Task: estimate the B3LYP-D4/C-PCM with no outer waters result for aqueous [VO2(C2H5NO2)2(H2O)]⁺ (trigonal bipyramidal, singlet, ligand bound by 2 carboxyl O, protonated at amine N ×2; ligand, in any protonation state: glycinate).
Answer: shortest bond length from V to the ligand's carboxyl O 1.974 Å, longest bond length from V to the ligand's carboxyl O 1.981 Å, bond length from V to oxo 1.611 Å and bond length from V to water 2.127 Å